orthorhombic AgC4N3 in Ima2
functional: rev-vdW-DF2
onset energy of strong light absorption (abs. coeff. 10/μm): 3.554 eV
589 nm reflectivity: 12.97 %
optical constant n at 589 nm: 2.126
Im(ñ) at 589 nm: 0.000
optical constant n at 193 nm: 1.674
Im(ñ) at 193 nm: 0.446